Computed values

We ran DFT-r2SCAN on an O atom (bonded to 1 Ga and 2 Zn at 1.78 to 1.95 Å) in InGaZnO4 (amorphous, low density, 5.53 g/cm³) (defect-free, melt-quenched sample 8) (remark: such values missed their lab check; a learned potential made the glass) and found that its ¹⁷O quadrupole coupling C_Q (eQV_zz/h) is 5.18 MHz and its EFG asymmetry parameter η is 0.57.